First-principles data

HfTiSSe3 (P3m1) | PBE+D3(BJ) | volume 22 Å³/atom
ZrSi<sub>2</sub>O<sub>6</sub> (C222), -1.5% equibiaxial strain in (100) | rigid-ion Morse (force field) | volume 17 Å³/atom
TiMoSi (P-62m) | PET-OMat-S (machine-learned potential) | volume 15 Å³/atom
Ca<sub>2</sub>In<sub>3</sub>As<sub>3</sub> (P4mm), -0.5% [110] uniaxial strain | GGA-PBEsol | volume 23 Å³/atom
Ba2RuMnBi4 (I-4m2), +0.5% biaxial strain in the (001) plane | MACE-MPA-0 (machine-learned potential) | volume 32 Å³/atom
TiTaSiGe (Pmmm), -1% equibiaxial strain in (001) | MACE-MPA-0 (machine-learned potential) | volume 16 Å³/atom
ordered CdS<sub>0.25</sub>Se<sub>0.25</sub>Te<sub>0.5</sub> (Pm) | PBE+D3(BJ) | volume 31 Å³/atom
Mg<sub>4</sub>GaSb (R-3m) | PET-OMAD-S (machine-learned potential) | volume 24 Å³/atom